When FeTi2S4 (0 0 1) (C2/m) (10.1-Å-thick slab) is calculated with DFT-PBEsol (remark: doubtful), the workfunction is 5.04 eV.